First-principles data

Ga$_3$AsTe$_2$Se [Cm, #8], electron carriers
functional: r2SCAN + SOC
remark: The undoped crystal's own electrons and holes change the coefficient by 10 μV/K or more up to 10¹⁸ per cm³ at 900 K, and the second set's often at heavier doping and lower temperature too. Those values hang on the gap, and on giving electrons and holes the same relaxation time. r2SCAN usually makes a gap too narrow. HSE06 gives these bands a gap of 1.31 eV
maximum PF/τ at room temperature with a Seebeck coefficient of at least 100 μV/K in magnitude: 7.4 ×10¹⁰ W/(m K² s)

BeZnGe2As4 [I-42m], holes
functional: HSE06 + SOC
maximum PF/τ at room temperature: 7.6 ×10¹⁰ W/(m K² s)
maximum PF/τ at 600 K: 28 ×10¹⁰ W/(m K² s)
maximum PF/τ at 900 K: 57 ×10¹⁰ W/(m K² s)